At the r²SCAN+D3(BJ) level, BiSbTe5 (Cm) shows a shortest distance from Sb to its first shell of neighbours of 2.872 Å and a longest distance from Sb to its first shell of neighbours of 3.475 Å.
According to hybrid DFT (HSE06), Zn2Ge2P3Sb (C2) has a shortest distance from Sb to its first shell of neighbours of 2.585 Å and a longest distance from Sb to its first shell of neighbours of 2.602 Å.